Calculated properties

According to GGA-PBEsol, CdCu₂S₄Ti (No. 121) has a mean atomic volume of 19.5 Å³/atom.
At the SCAN+rVV10 level, Ba₂O₆TlV (No. 225) shows an effective mass of electrons of 0.32 mₑ.